DFT results

Calculations on ordered Cd$_{0.5}$Zn$_{0.5}$Te [R3m] with r2SCAN+rVV10 shifted to the HSE06 gap yield a long-wavelength index of refraction of 2.71, an ion-clamped dielectric constant of 7.36, a real part of the complex refractive index at 589 nm of 3.03, an optical anisotropy Δn in the long-wavelength limit of 0.023, an optical birefringence at 589 nm of 0.077 and a direct absorption onset at α = 1 μm⁻¹ of 1.78 eV.
With r2SCAN, we obtain for Ca$_{2}$Rh$_{2}$Si [C2/c] an ε$_{2}$^inter(0.5 eV) of 46, an ε$_{2}$^inter(0.75 eV) of 30, an ε$_{2}$^inter(1 eV) of 24, an ε$_{2}$^inter(1.25 eV) of 22, an ε$_{2}$^inter(1.5 eV) of 18 and an ε$_{2}$^inter(2 eV) of 17.
With r2SCAN, we obtain for La2ZnAl [Fm-3m] a density of states at the Fermi level of 0.97 per eV per atom.
With r2SCAN, we obtain for TaVB$_{3}$ [Cmcm] a closest B–B contact distance of 1.77 Å, a nearest-neighbour V–B distance of 2.23 Å and a nearest-neighbour Ta–B distance of 2.39 Å.
Calculations on C$_{11}$H$_{12}$ClO$_{4}$P [P$\bar{1}$] with r2SCAN+rVV10 yield a ratio of bulk to shear moduli (K/G) of 2.59, a longitudinal wave speed c$_{L}$ of 3.53 km/s, a sound velocity v$_{T}$ (shear mode) of 1.78 km/s, an average sound velocity of 2.00 km/s, a Debye temp. of 279 K and a minimal lattice thermal conductivity (k$_{min}$) of 0.87 W m-1 K-1.
With r2SCAN+U, we obtain for O3-NaCoO$_{2}$ an average net Bader charge per Na atom of 0.86 e, an average net Bader charge per Co atom of 1.47 e and an average net Bader charge per O atom of -1.17 e.
With r2SCAN, we obtain for ordered Zr$_{2}$In$_{0.5}$Al$_{0.5}$C [P$\bar{6}$m2] an interband ε$_{2}$ averaged over 800–2500 nm of 21.
Calculations on BaGaAl$_{3}$ [I4mm] with r2SCAN yield a bare conduction-electron plasma energy E$_{p}$ of 3.70 eV, a smallest principal value of unscreened ħω_p of 2.28 eV, a lowest plasmon energy ħω_pl of 12.14 eV, an opaque-surface solar absorptance α$_{sol}$ of 41 %, a T$_{lum}$ (film thickness 10 nm) of 13 % and a spectral width of the indefinite-permittivity range of 0.07 eV.